Compound & Space group & Method & Volume per atom [Å³/atom] \\
\hline
VTa2N3 & R32 & PBEsol & 9.9 \\
Ag2InSb & R-3m, no. 166 & PBEsol & 21.4 \\